Simulation summary

H interstitial in low-density amorphous InGaZnO4 (5.53 g/cm³), 168-atom supercell, sample 1, EF at the CBM, referenced to ½H2 | HSE06 (remark: a learned potential made the glass; not checked against measurements) | formation energy at the most stable site (charge +1): -0.84 eV | formation energy at the most stable site (charge -1, counting only the hydride at -1): 0.71 eV